| crystal | symmetry | case | functional | result |
|---|---|---|---|---|
| NaSrIn₃P₄ | P4̄3m | +2% biaxial strain in the (001) plane | r2SCAN | mass density 3.785 g/cc; mean distance to the closest neighbouring atom 2.672 Å; minimum first-shell coordination distance d_min of Na 2.614 Å; longest Na bond length in the first coordination shell 2.614 Å; relative change in the (001) interplanar spacing -2.040 % |
| MgTi4O8 | R-3m | - | PBEsol | mean density of states in a window of roughly ±0.4 eV centred on EF 0.334 states/eV per atom |